Calculated properties

compound & case & theory & remark & O 1s core-level binding energy (CLBE, from the surface's pre-adsorption vacuum level, aligned to one measured peak) [eV] & EB(O 1s) − EB(substrate O 1s) [eV] \\
\hline
aminated (001) surface of monoclinic HfO2 with 3.8 bridging NH2 and 3.8 bridging OH groups per nm² & O atom (in HO2; bonded to O, and to Hf of the surface) of reacted O3 (split into HO2 (with H from the slab, on Hf) and H2NO (with NH2 from the slab, with no bond to the surface)), θ = 0.95 nm⁻² & HSE06 ΔSCF on r²SCAN+rVV10 geometries & its lab check passed, but had no case like this; the surface is metastable, as it has a lower form; other products may be lower & 536.79 & 2.10 \\